| Compound | Case | Method | Remark | Result |
|---|---|---|---|---|
| diamond(100)-(2×1), with one H on each dimer atom, after adsorbing 3.0 HCl per nm² | 1.01 nm² cell | HSE06//r2SCAN+rVV10 | a rebuilt layer, which a real surface needn't reach; r2SCAN+rVV10 missed its lab check on level shifts | valence band edge of the top half of the slab, referenced to the vacuum level -5.62 eV; local LUMO energy in the slab's upper half (vacuum level as zero) -1.07 eV |
| hydroxylated MgO(111), with 13.1 bridging OH per nm², after replacing 9.8 OH per nm² by F | 0.92 nm² cell | HSE06//r2SCAN+rVV10 | - | valence band edge of the top half of the slab, referenced to the vacuum level -7.62 eV |
| fluorinated anatase TiO2(101) with 5.2 terminal and 5.2 bridge-bonded F/nm², after 2:1 F-for-O substitution at 2.6 O/nm² | 1.16 nm² slab cell | HSE06//r2SCAN+rVV10 | a rebuilt layer, which a real surface needn't reach | valence band edge of the top half of the slab, referenced to the vacuum level -10.43 eV; local LUMO energy in the slab's upper half (vacuum level as zero) -6.46 eV |
| initially clean InP(110) after adsorption of 5.4 Br atoms per nm² | 1.47 nm² slab cell | HSE06//r2SCAN+rVV10 | a rebuilt layer, which a real surface needn't reach; r2SCAN+rVV10 missed its lab check on level shifts | valence band edge of the top half of the slab, referenced to the vacuum level -7.00 eV; local LUMO energy in the slab's upper half (vacuum level as zero) -5.14 eV |
| non-crystalline Si2N2O with surface densities of 1.7 NH2, 3.4 OH and 3.4 NH per nm², after adsorbing 3.4 HF per nm² | 1.18 nm² slab cell | r2SCAN+rVV10 | a rebuilt layer, which a real surface needn't reach; one patch of a glass that a learned potential made; the starting surface has a lower form | valence band edge of the top half of the slab, referenced to the vacuum level -5.67 eV; local LUMO energy in the slab's upper half (vacuum level as zero) -0.73 eV |
| (2×1) Ge(100) with Cl on every dimer atom, one each, after 3.1 nm⁻² of the Cl is displaced by F | 1.28 nm² slab cell | r2SCAN+rVV10 | this method missed its lab check on level shifts | valence band edge of the top half of the slab, referenced to the vacuum level -6.72 eV; local LUMO energy in the slab's upper half (vacuum level as zero) -5.38 eV |
| a rearranged form of hydroxylated tetragonal SrTiO3(001), SrO-ended, with OH that bridge two Sr and lattice OH, after replacing 3.3 OH per nm² by Br | 1.21 nm² cell | HSE06//r2SCAN+rVV10 | - | valence band edge of the top half of the slab, referenced to the vacuum level -8.28 eV; local LUMO energy in the slab's upper half (vacuum level as zero) -4.78 eV |
| initially bare GaN(10-10), after replacing 2 N by 3 O at 2.0 places per nm² | 0.99 nm² slab cell | r2SCAN+rVV10 | - | valence band edge of the top half of the slab, referenced to the vacuum level -6.69 eV; local LUMO energy in the slab's upper half (vacuum level as zero) -4.85 eV |
| 2.0 HF nm⁻² on initially bare Si(111) with the (2×2) adatom–rest-atom reconstruction | 1.53 nm² slab cell | r2SCAN+rVV10 | a rebuilt layer, which a real surface needn't reach; this method missed its lab check on level shifts | valence band edge of the top half of the slab, referenced to the vacuum level -5.44 eV; local LUMO energy in the slab's upper half (vacuum level as zero) -4.23 eV |